DFT results

formula & symmetry & method & remark & directionally averaged hole effective mass (harmonic mean) [mₑ] \\
\hline
ordered In0.25Ga0.5Al0.25As & Pm & DFT (r2SCAN) & - & 0.135 \\
Sn4SSe3 & Pm & rev-vdW-DF2 & doubtful & 0.465 \\